Relaxed structures from a DFT study of Pt(MeCp)Me3 adsorbed on aminated monoclinic HfO2(001), with 3.8 bridging NH2 and 3.8 bridging OH per nm²

They can include metastable forms and reference structures, such as a clean host or a free molecule. Learned potentials proposed many of the starting structures, and made any amorphous part.

A slab (C9H40Hf32N8O64Pt), relaxed in r2SCAN+rVV10 with the first 40 atoms held:
154
Lattice="10.179 0 0 0 10.3684 0 0 0 33" pbc="T T F"
H 4.284 1.05 5.001
H 9.373 1.047 5
H 4.287 6.232 5
H 9.374 6.232 5.001
H 3.098 2.048 5.49
H 8.188 2.046 5.488
H 3.101 7.231 5.486
H 8.187 7.23 5.488
N 3.767 1.36 5.815
N 8.857 1.359 5.814
N 3.769 6.543 5.813
N 8.856 6.543 5.814
O 4.429 3.962 6.258
O 9.518 3.962 6.258
O 4.428 9.146 6.258
O 9.518 9.146 6.258
H 0.518 0.019 6.366
H 5.608 0.019 6.365
H 0.519 5.203 6.365
H 5.607 5.203 6.369
O 1.145 0.739 6.639
O 6.234 0.739 6.64
O 1.146 5.925 6.638
O 6.234 5.923 6.642
Hf 2.993 4.974 7.156
Hf 8.082 4.974 7.157
Hf 2.992 10.159 7.157
Hf 8.082 10.158 7.157
Hf 5.071 2.413 7.383
Hf 10.161 2.412 7.382
Hf 5.071 7.597 7.383
Hf 10.16 7.596 7.383
O 1.775 3.385 7.637
O 6.864 3.384 7.637
O 1.775 8.568 7.637
O 6.864 8.569 7.637
O 3.574 1.24 8.471
O 8.664 1.239 8.471
O 3.574 6.424 8.47
O 8.663 6.423 8.471
O 4.038 3.898 8.774
O 9.128 3.897 8.774
O 4.037 9.082 8.776
O 9.128 9.081 8.775
O 0.784 1.688 9.327
O 5.872 1.69 9.328
O 0.782 6.873 9.327
O 5.871 6.875 9.328
Hf 2.464 2.776 9.657
Hf 7.553 2.776 9.656
Hf 2.463 7.96 9.658
Hf 7.554 7.96 9.657
Hf 4.697 0.223 10.11
Hf 9.789 0.222 10.11
Hf 4.697 5.408 10.11
Hf 9.787 5.407 10.11
O 1.319 4.299 10.369
O 6.409 4.301 10.368
O 1.32 9.481 10.375
O 6.409 9.482 10.37
O 3.127 1.333 11.048
O 8.22 1.333 11.043
O 3.127 6.519 11.047
O 8.217 6.517 11.048
O 3.624 3.84 11.33
O 8.713 3.84 11.329
O 3.625 9.025 11.337
O 8.715 9.023 11.333
O 0.343 0.871 12.014
O 5.431 0.87 12.011
O 0.341 6.057 12.014
O 5.428 6.056 12.016
Hf 2.057 4.95 12.267
Hf 7.145 4.951 12.267
Hf 2.058 10.134 12.276
Hf 7.146 10.133 12.267
Hf 4.287 2.399 12.72
Hf 9.379 2.403 12.717
Hf 4.287 7.589 12.725
Hf 9.378 7.586 12.726
O 0.892 3.471 13.034
O 5.983 3.466 13.028
O 0.891 8.655 13.044
O 5.981 8.653 13.038
O 2.709 1.279 13.616
O 7.802 1.277 13.602
O 2.708 6.464 13.612
O 7.797 6.462 13.616
O 3.187 3.94 13.898
O 8.278 3.941 13.897
O 3.19 9.129 13.915
O 8.275 9.121 13.902
O 4.965 1.814 14.744
O 10.051 1.818 14.748
O 4.962 7.001 14.757
O 10.05 7.001 14.761
Hf 1.677 2.759 14.985
Hf 6.773 2.751 14.974
Hf 1.68 7.946 14.996
Hf 6.766 7.945 14.989
Hf 3.752 0.22 15.246
Hf 8.849 0.208 15.221
Hf 3.749 5.397 15.221
Hf 8.835 5.395 15.229
O 5.612 4.45 15.681
O 0.517 4.453 15.694
O 0.528 9.637 15.701
O 5.615 9.632 15.695
H 1.139 5.174 15.981
H 6.239 5.168 15.966
H 6.234 10.35 15.995
H 1.148 10.358 15.994
O 2.3 1.227 16.14
O 7.413 1.217 16.122
O 2.316 6.408 16.14
O 7.396 6.405 16.145
N 8.066 3.811 16.549
N 2.973 3.83 16.558
N 2.982 9.008 16.571
N 8.074 9.006 16.562
H 3.622 3.137 16.913
H 8.736 3.117 16.86
H 3.65 8.319 16.897
H 8.742 8.318 16.889
H 7.518 4.055 17.367
H 2.431 4.153 17.35
H 2.464 9.316 17.387
H 7.558 9.321 17.376
H 5.304 2.034 17.508
H 5.124 5.239 18.142
H 5.528 0.61 18.53
C 5.058 1.593 18.478
H 7.626 5.995 18.538
H 3.976 1.482 18.579
H 7.648 1.575 18.584
C 5.175 4.995 19.192
C 7.639 2.106 19.537
H 8.321 2.959 19.475
C 7.609 5.784 19.609
H 3.104 4.251 19.664
H 8.46 5.144 19.859
Pt 5.759 2.849 19.958
C 4.107 4.468 19.996
C 6.313 5.172 20.017
H 7.753 6.729 20.139
H 7.983 1.443 20.333
H 6.013 0.318 20.727
C 5.55 1.199 21.169
H 4.487 1.005 21.321
C 4.601 4.311 21.312
C 5.971 4.716 21.331
H 6.027 1.41 22.128
H 4.046 3.924 22.153
H 6.617 4.745 22.195

A slab (C9H40Hf32N8O64Pt), relaxed in r2SCAN+rVV10 with the first 40 atoms held:
154
Lattice="10.179 0 0 0 10.3684 0 0 0 33" pbc="T T F"
H 4.284 1.05 5.001
H 9.373 1.047 5
H 4.287 6.232 5
H 9.374 6.232 5.001
H 3.098 2.048 5.49
H 8.188 2.046 5.488
H 3.101 7.231 5.486
H 8.187 7.23 5.488
N 3.767 1.36 5.815
N 8.857 1.359 5.814
N 3.769 6.543 5.813
N 8.856 6.543 5.814
O 4.429 3.962 6.258
O 9.518 3.962 6.258
O 4.428 9.146 6.258
O 9.518 9.146 6.258
H 0.518 0.019 6.366
H 5.608 0.019 6.365
H 0.519 5.203 6.365
H 5.607 5.203 6.369
O 1.145 0.739 6.639
O 6.234 0.739 6.64
O 1.146 5.925 6.638
O 6.234 5.923 6.642
Hf 2.993 4.974 7.156
Hf 8.082 4.974 7.157
Hf 2.992 10.159 7.157
Hf 8.082 10.158 7.157
Hf 5.071 2.413 7.383
Hf 10.161 2.412 7.382
Hf 5.071 7.597 7.383
Hf 10.16 7.596 7.383
O 1.775 3.385 7.637
O 6.864 3.384 7.637
O 1.775 8.568 7.637
O 6.864 8.569 7.637
O 3.574 1.24 8.471
O 8.664 1.239 8.471
O 3.574 6.424 8.47
O 8.663 6.423 8.471
O 4.038 3.898 8.775
O 9.128 3.897 8.773
O 4.038 9.082 8.775
O 9.127 9.081 8.776
O 0.782 1.69 9.328
O 5.872 1.689 9.327
O 0.782 6.874 9.328
O 5.872 6.874 9.328
Hf 2.464 2.776 9.657
Hf 7.554 2.776 9.656
Hf 2.464 7.96 9.657
Hf 7.553 7.96 9.658
Hf 4.698 0.223 10.111
Hf 9.787 0.223 10.111
Hf 4.697 5.408 10.11
Hf 9.787 5.407 10.11
O 1.321 4.301 10.369
O 6.408 4.298 10.369
O 1.32 9.483 10.37
O 6.408 9.482 10.372
O 3.128 1.334 11.047
O 8.217 1.333 11.047
O 3.127 6.518 11.047
O 8.218 6.518 11.046
O 3.624 3.841 11.332
O 8.715 3.839 11.326
O 3.625 9.024 11.333
O 8.713 9.025 11.334
O 0.339 0.868 12.015
O 5.431 0.873 12.014
O 0.339 6.053 12.017
O 5.431 6.058 12.013
Hf 2.057 4.95 12.27
Hf 7.147 4.951 12.265
Hf 2.057 10.133 12.27
Hf 7.146 10.134 12.271
Hf 4.286 2.402 12.721
Hf 9.377 2.404 12.719
Hf 4.288 7.587 12.724
Hf 9.379 7.588 12.723
O 0.897 3.46 13.028
O 5.978 3.473 13.035
O 0.894 8.653 13.035
O 5.98 8.656 13.04
O 2.709 1.277 13.612
O 7.8 1.279 13.613
O 2.71 6.462 13.613
O 7.797 6.466 13.61
O 3.188 3.94 13.905
O 8.279 3.943 13.888
O 3.188 9.123 13.904
O 8.277 9.126 13.907
O 4.961 1.816 14.752
O 10.051 1.82 14.76
O 4.963 7.001 14.757
O 10.052 7.009 14.754
Hf 1.683 2.757 14.984
Hf 6.766 2.762 14.978
Hf 1.68 7.942 14.99
Hf 6.768 7.944 14.993
Hf 3.755 0.211 15.228
Hf 8.842 0.213 15.232
Hf 3.75 5.398 15.232
Hf 8.838 5.404 15.219
O 5.607 4.447 15.7
O 0.526 4.454 15.665
O 0.528 9.64 15.694
O 5.615 9.636 15.699
H 1.139 5.168 15.984
H 6.228 5.156 16.013
H 1.151 10.359 15.983
H 6.238 10.357 15.988
O 2.321 1.225 16.14
O 7.395 1.221 16.139
O 2.315 6.411 16.141
O 7.41 6.416 16.14
N 8.066 3.815 16.516
N 2.969 3.826 16.566
N 2.985 9.008 16.563
N 8.079 9.012 16.571
H 8.76 3.136 16.803
H 3.63 3.136 16.903
H 3.647 8.312 16.888
H 8.74 8.313 16.89
H 7.607 4.114 17.369
H 2.446 4.151 17.373
H 2.462 9.311 17.377
H 7.555 9.309 17.387
H 10.085 1.861 17.634
H 0.063 4.357 18.244
H 0.358 0.424 18.538
H 7.451 1.67 18.456
C 0.195 1.502 18.625
H 9.429 5.897 18.593
H 7.364 5.937 18.824
H 1.153 1.961 18.87
H 6.272 4.547 18.998
C 9.886 5.011 19.043
C 7.925 1.83 19.416
C 7.01 5.169 19.514
C 9.328 1.793 19.644
H 0.552 5.329 19.657
Pt 8.537 3.951 20.188
H 6.521 5.649 20.363
C 7.28 2.07 20.676
H 6.216 2.146 20.839
C 9.556 2.033 21.034
H 8.865 6.437 21.062
H 0.34 2.045 21.521
C 8.856 5.464 21.551
C 8.282 2.184 21.668
H 9.818 5.3 22.04
H 8.058 5.445 22.294
H 8.117 2.378 22.717

A slab (C9H40Hf32N8O64Pt), relaxed in r2SCAN+rVV10 with the first 40 atoms held:
154
Lattice="10.179 0 0 0 10.3684 0 0 0 33" pbc="T T F"
H 4.284 1.05 5.001
H 9.373 1.047 5
H 4.287 6.232 5
H 9.374 6.232 5.001
H 3.098 2.048 5.49
H 8.188 2.046 5.488
H 3.101 7.231 5.486
H 8.187 7.23 5.488
N 3.767 1.36 5.815
N 8.857 1.359 5.814
N 3.769 6.543 5.813
N 8.856 6.543 5.814
O 4.429 3.962 6.258
O 9.518 3.962 6.258
O 4.428 9.146 6.258
O 9.518 9.146 6.258
H 0.518 0.019 6.366
H 5.608 0.019 6.365
H 0.519 5.203 6.365
H 5.607 5.203 6.369
O 1.145 0.739 6.639
O 6.234 0.739 6.64
O 1.146 5.925 6.638
O 6.234 5.923 6.642
Hf 2.993 4.974 7.156
Hf 8.082 4.974 7.157
Hf 2.992 10.159 7.157
Hf 8.082 10.158 7.157
Hf 5.071 2.413 7.383
Hf 10.161 2.412 7.382
Hf 5.071 7.597 7.383
Hf 10.16 7.596 7.383
O 1.775 3.385 7.637
O 6.864 3.384 7.637
O 1.775 8.568 7.637
O 6.864 8.569 7.637
O 3.574 1.24 8.471
O 8.664 1.239 8.471
O 3.574 6.424 8.47
O 8.663 6.423 8.471
O 4.038 3.898 8.775
O 9.128 3.897 8.774
O 4.038 9.082 8.775
O 9.128 9.081 8.774
O 0.783 1.689 9.326
O 5.872 1.69 9.328
O 0.783 6.873 9.327
O 5.871 6.875 9.329
Hf 2.464 2.777 9.658
Hf 7.553 2.776 9.657
Hf 2.464 7.96 9.657
Hf 7.554 7.96 9.657
Hf 4.697 0.224 10.11
Hf 9.788 0.223 10.11
Hf 4.697 5.408 10.111
Hf 9.788 5.407 10.111
O 1.32 4.298 10.372
O 6.41 4.3 10.368
O 1.32 9.483 10.37
O 6.409 9.485 10.368
O 3.127 1.334 11.047
O 8.218 1.333 11.046
O 3.127 6.518 11.048
O 8.219 6.517 11.046
O 3.624 3.841 11.334
O 8.714 3.84 11.332
O 3.624 9.024 11.333
O 8.714 9.024 11.329
O 0.341 0.872 12.014
O 5.428 0.87 12.014
O 0.342 6.055 12.014
O 5.429 6.054 12.015
Hf 7.145 4.949 12.268
Hf 2.059 4.951 12.273
Hf 2.057 10.135 12.269
Hf 7.146 10.135 12.266
Hf 4.287 2.403 12.723
Hf 9.378 2.403 12.722
Hf 4.287 7.586 12.723
Hf 9.378 7.586 12.719
O 0.892 3.471 13.037
O 5.984 3.464 13.03
O 0.893 8.653 13.035
O 5.983 8.651 13.031
O 2.708 1.279 13.612
O 7.799 1.278 13.61
O 2.711 6.463 13.617
O 7.8 6.462 13.608
O 3.19 3.944 13.908
O 8.276 3.939 13.901
O 3.188 9.125 13.904
O 8.279 9.126 13.897
O 4.961 1.817 14.754
O 10.049 1.821 14.754
O 4.965 7.003 14.756
O 10.05 7.003 14.752
Hf 1.678 2.761 14.989
Hf 6.769 2.755 14.985
Hf 1.676 7.947 14.988
Hf 6.777 7.944 14.976
Hf 3.747 0.216 15.229
Hf 8.838 0.216 15.226
Hf 3.75 5.4 15.24
Hf 8.842 5.394 15.226
O 5.615 4.447 15.676
O 0.522 4.454 15.698
O 0.52 9.641 15.689
O 5.61 9.631 15.685
H 1.145 5.175 15.986
H 6.232 5.158 15.99
H 6.23 10.347 15.989
H 1.141 10.361 15.981
O 2.308 1.227 16.137
O 7.402 1.225 16.138
O 2.299 6.411 16.141
O 7.413 6.414 16.136
N 2.98 3.819 16.56
N 8.066 3.826 16.563
N 2.962 9.021 16.566
N 8.07 9.006 16.552
H 3.656 3.134 16.88
H 8.723 3.129 16.893
H 8.74 8.316 16.869
H 3.626 8.351 16.933
H 5.064 6.955 17.26
H 2.468 4.117 17.381
H 7.526 4.121 17.369
H 7.548 9.306 17.368
H 2.429 9.353 17.362
C 4.985 6.551 18.259
H 5.558 9.77 18.284
H 2.798 6.437 18.602
H 7.141 6.31 18.808
C 3.798 6.283 18.98
C 6.103 6.224 19.095
C 5.805 9.691 19.345
H 6.888 9.626 19.476
H 3.057 9.767 19.53
H 5.446 0.216 19.857
Pt 4.918 7.986 20.088
C 5.599 5.744 20.332
C 4.17 5.793 20.271
C 3.305 9.217 20.44
H 2.457 8.598 20.737
H 3.496 5.469 21.05
H 3.517 9.934 21.234
H 6.488 4.162 21.451
C 6.41 5.252 21.481
H 7.42 5.66 21.453
C 5.639 8.622 21.906
H 6.655 8.239 22.022
H 5.66 9.709 21.981
H 5.957 5.525 22.435
H 5.003 8.222 22.698

A slab (C9H40Hf32N8O64Pt), relaxed in r2SCAN+rVV10 with the first 40 atoms held:
154
Lattice="10.179 0 0 0 10.3684 0 0 0 33" pbc="T T F"
H 4.284 1.05 5.001
H 9.373 1.047 5
H 4.287 6.232 5
H 9.374 6.232 5.001
H 3.098 2.048 5.49
H 8.188 2.046 5.488
H 3.101 7.231 5.486
H 8.187 7.23 5.488
N 3.767 1.36 5.815
N 8.857 1.359 5.814
N 3.769 6.543 5.813
N 8.856 6.543 5.814
O 4.429 3.962 6.258
O 9.518 3.962 6.258
O 4.428 9.146 6.258
O 9.518 9.146 6.258
H 0.518 0.019 6.366
H 5.608 0.019 6.365
H 0.519 5.203 6.365
H 5.607 5.203 6.369
O 1.145 0.739 6.639
O 6.234 0.739 6.64
O 1.146 5.925 6.638
O 6.234 5.923 6.642
Hf 2.993 4.974 7.156
Hf 8.082 4.974 7.157
Hf 2.992 10.159 7.157
Hf 8.082 10.158 7.157
Hf 5.071 2.413 7.383
Hf 10.161 2.412 7.382
Hf 5.071 7.597 7.383
Hf 10.16 7.596 7.383
O 1.775 3.385 7.637
O 6.864 3.384 7.637
O 1.775 8.568 7.637
O 6.864 8.569 7.637
O 3.574 1.24 8.471
O 8.664 1.239 8.471
O 3.574 6.424 8.47
O 8.663 6.423 8.471
O 4.039 3.898 8.775
O 9.127 3.897 8.776
O 4.038 9.082 8.775
O 9.128 9.081 8.774
O 0.783 1.689 9.327
O 5.872 1.689 9.327
O 0.782 6.873 9.327
O 5.872 6.874 9.328
Hf 2.464 2.776 9.657
Hf 7.552 2.776 9.658
Hf 2.463 7.96 9.657
Hf 7.553 7.96 9.657
Hf 4.696 0.224 10.111
Hf 9.787 0.223 10.11
Hf 4.699 5.407 10.111
Hf 9.787 5.407 10.11
O 1.32 4.299 10.369
O 6.409 4.298 10.373
O 1.319 9.483 10.371
O 6.407 9.483 10.369
O 3.127 1.334 11.048
O 8.217 1.334 11.046
O 3.128 6.518 11.046
O 8.217 6.517 11.046
O 3.626 3.84 11.332
O 8.713 3.841 11.336
O 3.622 9.026 11.334
O 8.714 9.024 11.327
O 0.339 0.87 12.015
O 5.431 0.874 12.012
O 0.341 6.054 12.012
O 5.431 6.057 12.015
Hf 2.056 4.948 12.269
Hf 7.147 4.951 12.274
Hf 2.055 10.134 12.271
Hf 7.147 10.136 12.265
Hf 4.289 2.402 12.723
Hf 9.378 2.404 12.724
Hf 4.282 7.585 12.722
Hf 9.378 7.587 12.719
O 0.895 3.464 13.032
O 5.983 3.47 13.04
O 0.891 8.653 13.037
O 5.975 8.659 13.035
O 2.712 1.276 13.613
O 7.796 1.282 13.612
O 2.705 6.46 13.61
O 7.802 6.465 13.612
O 3.188 3.936 13.902
O 8.281 3.946 13.913
O 3.184 9.121 13.909
O 8.276 9.129 13.89
O 4.957 7.002 14.748
O 4.965 1.811 14.756
O 10.054 1.817 14.752
O 10.047 7.005 14.751
Hf 1.682 2.755 14.986
Hf 6.768 2.758 14.991
Hf 1.676 7.942 14.993
Hf 6.764 7.946 14.973
Hf 3.75 0.211 15.233
Hf 8.84 0.214 15.22
Hf 3.75 5.395 15.225
Hf 8.842 5.403 15.243
O 0.526 4.445 15.678
O 5.608 4.447 15.696
O 0.52 9.636 15.695
O 5.61 9.632 15.708
H 1.136 5.158 16.001
H 6.235 5.176 15.96
H 1.141 10.353 15.995
H 6.235 10.351 15.993
O 2.317 1.224 16.142
O 7.407 1.223 16.142
O 2.327 6.414 16.138
O 7.362 6.396 16.122
N 8.067 8.997 16.531
N 2.977 3.825 16.562
N 8.068 3.823 16.57
N 2.976 9.009 16.572
H 3.638 3.133 16.892
H 8.735 3.133 16.895
H 3.626 8.304 16.898
H 8.758 8.335 16.865
H 2.454 4.139 17.372
H 7.543 4.127 17.382
H 2.453 9.321 17.383
H 7.57 9.316 17.353
H 9.522 6.648 17.485
H 6.568 6.276 18.279
C 10.035 6.377 18.416
H 0.868 6.778 18.381
H 5.79 8.811 18.399
H 10.083 5.288 18.491
H 0.212 8.935 18.685
C 6.778 6.435 19.328
H 8.87 9.642 19.26
C 5.98 8.898 19.47
C 9.697 8.978 19.527
H 6.595 9.785 19.643
H 7.546 4.438 20.03
Pt 8.92 7.119 19.976
C 6.609 7.662 20.014
H 5.018 9.075 19.959
C 7.326 5.473 20.244
H 0.037 9.391 20.394
H 1.325 7.329 20.56
C 0.472 6.873 21.062
H 0.663 5.807 21.193
C 7.081 7.478 21.358
C 7.494 6.121 21.494
H 0.339 7.345 22.038
H 7.058 8.219 22.142
H 7.901 5.673 22.388

A slab (C9H40Hf32N8O64Pt), relaxed in r2SCAN+rVV10 with the first 40 atoms held:
154
Lattice="10.179 0 0 0 10.3684 0 0 0 33" pbc="T T F"
H 4.284 1.05 5.001
H 9.373 1.047 5
H 4.287 6.232 5
H 9.374 6.232 5.001
H 3.098 2.048 5.49
H 8.188 2.046 5.488
H 3.101 7.231 5.486
H 8.187 7.23 5.488
N 3.767 1.36 5.815
N 8.857 1.359 5.814
N 3.769 6.543 5.813
N 8.856 6.543 5.814
O 4.429 3.962 6.258
O 9.518 3.962 6.258
O 4.428 9.146 6.258
O 9.518 9.146 6.258
H 0.518 0.019 6.366
H 5.608 0.019 6.365
H 0.519 5.203 6.365
H 5.607 5.203 6.369
O 1.145 0.739 6.639
O 6.234 0.739 6.64
O 1.146 5.925 6.638
O 6.234 5.923 6.642
Hf 2.993 4.974 7.156
Hf 8.082 4.974 7.157
Hf 2.992 10.159 7.157
Hf 8.082 10.158 7.157
Hf 5.071 2.413 7.383
Hf 10.161 2.412 7.382
Hf 5.071 7.597 7.383
Hf 10.16 7.596 7.383
O 1.775 3.385 7.637
O 6.864 3.384 7.637
O 1.775 8.568 7.637
O 6.864 8.569 7.637
O 3.574 1.24 8.471
O 8.664 1.239 8.471
O 3.574 6.424 8.47
O 8.663 6.423 8.471
O 4.039 3.898 8.773
O 9.128 3.897 8.774
O 4.038 9.082 8.775
O 9.127 9.081 8.775
O 0.782 1.69 9.328
O 5.872 1.689 9.328
O 0.782 6.875 9.328
O 5.872 6.875 9.328
Hf 2.464 2.776 9.656
Hf 7.554 2.776 9.657
Hf 2.464 7.96 9.657
Hf 7.553 7.96 9.658
Hf 4.698 0.223 10.111
Hf 9.787 0.223 10.111
Hf 4.699 5.407 10.11
Hf 9.787 5.407 10.11
O 1.321 4.302 10.367
O 6.41 4.299 10.37
O 1.32 9.482 10.37
O 6.41 9.483 10.372
O 3.129 1.333 11.046
O 8.217 1.334 11.048
O 3.128 6.517 11.047
O 8.217 6.518 11.047
O 3.626 3.839 11.327
O 8.714 3.84 11.331
O 3.625 9.023 11.333
O 8.714 9.024 11.334
O 0.339 0.867 12.015
O 5.431 0.87 12.015
O 0.339 6.054 12.017
O 5.431 6.054 12.014
Hf 2.057 4.95 12.267
Hf 7.148 4.95 12.27
Hf 2.056 10.133 12.268
Hf 7.147 10.134 12.272
Hf 4.29 2.404 12.718
Hf 9.375 2.401 12.721
Hf 4.289 7.585 12.723
Hf 9.379 7.588 12.724
O 0.897 3.459 13.023
O 5.984 3.469 13.037
O 0.892 8.654 13.038
O 5.982 8.653 13.037
O 2.714 1.276 13.608
O 7.798 1.278 13.616
O 2.707 6.464 13.612
O 7.8 6.463 13.613
O 3.191 3.943 13.892
O 8.279 3.94 13.902
O 3.188 9.122 13.904
O 8.278 9.125 13.907
O 4.962 1.819 14.757
O 10.055 1.814 14.754
O 4.963 7.003 14.755
O 10.051 7.008 14.757
Hf 1.687 2.755 14.97
Hf 6.767 2.762 14.99
Hf 1.679 7.944 14.993
Hf 6.77 7.942 14.99
Hf 3.759 0.207 15.223
Hf 8.841 0.214 15.234
Hf 3.745 5.401 15.227
Hf 8.842 5.402 15.227
O 0.53 4.448 15.658
O 5.608 4.452 15.696
O 0.524 9.637 15.7
O 5.62 9.64 15.694
H 1.143 5.154 15.993
H 6.228 5.169 15.994
H 1.15 10.355 15.987
H 6.24 10.36 15.989
O 2.318 1.217 16.134
O 7.405 1.229 16.145
O 2.318 6.416 16.143
O 7.405 6.411 16.14
N 2.973 3.811 16.532
N 8.068 3.829 16.555
N 2.988 9.012 16.568
N 8.074 9.009 16.567
H 3.671 3.137 16.827
H 8.731 3.133 16.874
H 3.646 8.314 16.895
H 8.733 8.31 16.89
H 2.483 4.093 17.375
H 7.564 4.145 17.376
H 2.462 9.316 17.38
H 7.544 9.305 17.379
H 0.226 1.844 17.707
H 0.293 4.314 18.217
H 2.802 1.536 18.435
H 9.823 0.451 18.617
C 10.076 1.514 18.695
H 1.049 5.848 18.696
H 9.166 2.051 18.966
H 3.106 5.868 19.031
H 4.155 4.437 19.084
C 0.59 4.93 19.069
C 2.379 1.7 19.416
C 0.984 1.719 19.695
C 3.445 5.04 19.655
H 9.88 5.185 19.651
Pt 1.878 3.828 20.244
H 3.947 5.439 20.538
C 3.077 1.885 20.655
H 4.149 1.917 20.78
C 0.816 1.937 21.094
H 1.569 6.305 21.146
H 10.052 1.984 21.617
C 1.531 5.325 21.619
C 2.118 2.023 21.685
H 0.544 5.176 22.059
H 2.293 5.274 22.398
H 2.329 2.184 22.731

A slab (C9H40Hf32N8O64Pt), relaxed in r2SCAN+rVV10 with the first 40 atoms held:
154
Lattice="10.179 0 0 0 10.3684 0 0 0 33" pbc="T T F"
H 4.284 1.05 5.001
H 9.373 1.047 5
H 4.287 6.232 5
H 9.374 6.232 5.001
H 3.098 2.048 5.49
H 8.188 2.046 5.488
H 3.101 7.231 5.486
H 8.187 7.23 5.488
N 3.767 1.36 5.815
N 8.857 1.359 5.814
N 3.769 6.543 5.813
N 8.856 6.543 5.814
O 4.429 3.962 6.258
O 9.518 3.962 6.258
O 4.428 9.146 6.258
O 9.518 9.146 6.258
H 0.518 0.019 6.366
H 5.608 0.019 6.365
H 0.519 5.203 6.365
H 5.607 5.203 6.369
O 1.145 0.739 6.639
O 6.234 0.739 6.64
O 1.146 5.925 6.638
O 6.234 5.923 6.642
Hf 2.993 4.974 7.156
Hf 8.082 4.974 7.157
Hf 2.992 10.159 7.157
Hf 8.082 10.158 7.157
Hf 5.071 2.413 7.383
Hf 10.161 2.412 7.382
Hf 5.071 7.597 7.383
Hf 10.16 7.596 7.383
O 1.775 3.385 7.637
O 6.864 3.384 7.637
O 1.775 8.568 7.637
O 6.864 8.569 7.637
O 3.574 1.24 8.471
O 8.664 1.239 8.471
O 3.574 6.424 8.47
O 8.663 6.423 8.471
O 4.038 3.897 8.775
O 9.128 3.897 8.774
O 4.038 9.082 8.774
O 9.128 9.081 8.775
O 0.783 1.689 9.327
O 5.872 1.689 9.328
O 0.783 6.873 9.327
O 5.871 6.874 9.328
Hf 2.463 2.776 9.658
Hf 7.554 2.776 9.657
Hf 2.464 7.96 9.656
Hf 7.553 7.96 9.657
Hf 4.697 0.224 10.11
Hf 9.787 0.223 10.11
Hf 4.697 5.407 10.11
Hf 9.788 5.406 10.111
O 1.32 4.298 10.372
O 6.409 4.298 10.369
O 1.319 9.482 10.37
O 6.408 9.483 10.37
O 3.127 1.333 11.047
O 8.217 1.333 11.047
O 3.127 6.517 11.047
O 8.218 6.517 11.046
O 3.625 3.84 11.335
O 8.714 3.839 11.332
O 3.624 9.023 11.33
O 8.713 9.025 11.332
O 0.341 0.871 12.012
O 5.428 0.871 12.016
O 0.342 6.055 12.015
O 5.43 6.054 12.013
Hf 7.145 4.948 12.268
Hf 2.059 4.95 12.273
Hf 2.058 10.134 12.268
Hf 7.144 10.133 12.27
Hf 4.288 2.404 12.726
Hf 9.378 2.401 12.721
Hf 4.287 7.585 12.72
Hf 9.375 7.585 12.72
O 0.894 3.467 13.035
O 5.982 3.467 13.037
O 5.982 8.649 13.034
O 0.888 8.657 13.036
O 2.709 1.279 13.612
O 7.799 1.277 13.612
O 2.712 6.465 13.614
O 7.796 6.459 13.608
O 3.191 3.947 13.911
O 8.277 3.935 13.901
O 3.187 9.125 13.896
O 8.275 9.123 13.903
O 10.046 7.002 14.748
O 4.962 1.818 14.758
O 10.053 1.813 14.752
O 4.961 7 14.754
Hf 1.681 2.754 14.986
Hf 6.768 2.756 14.989
Hf 1.674 7.945 14.982
Hf 6.766 7.941 14.985
Hf 3.751 0.208 15.228
Hf 8.842 0.213 15.226
Hf 3.746 5.406 15.245
Hf 8.847 5.391 15.221
O 0.523 4.445 15.692
O 5.612 4.447 15.696
O 0.521 9.634 15.7
O 5.618 9.639 15.682
H 1.147 5.173 15.97
H 6.236 5.167 15.979
H 1.146 10.35 15.996
H 6.237 10.356 15.983
O 2.315 1.22 16.14
O 7.407 1.223 16.141
O 2.274 6.395 16.127
O 7.415 6.405 16.132
N 2.986 8.992 16.547
N 2.979 3.813 16.563
N 8.072 3.823 16.561
N 8.069 9.006 16.562
H 3.638 3.112 16.88
H 8.734 3.13 16.889
H 3.666 8.311 16.87
H 8.74 8.324 16.894
H 2.442 4.096 17.374
H 7.551 4.133 17.374
H 2.48 9.293 17.372
H 7.554 9.335 17.371
H 4.71 5.317 18.012
H 6.584 7.238 18.084
H 1.615 6.059 18.534
C 4.62 6.274 18.509
C 5.615 7.303 18.555
C 3.488 6.72 19.268
C 5.115 8.368 19.341
C 2.207 5.984 19.451
H 5.624 9.295 19.558
H 2.38 4.926 19.66
C 3.8 8.002 19.787
H 7.344 4.969 19.999
H 1.626 6.399 20.275
H 3.145 8.605 20.398
Pt 5.345 6.497 20.704
C 7.189 5.604 20.874
H 7.96 6.376 20.903
H 4.686 4 21.162
C 4.624 4.899 21.779
H 7.262 4.993 21.773
H 3.579 5.099 22.03
H 6.23 8.292 22.393
C 5.753 7.323 22.546
H 5.183 4.737 22.7
H 6.42 6.689 23.129
H 4.82 7.457 23.095
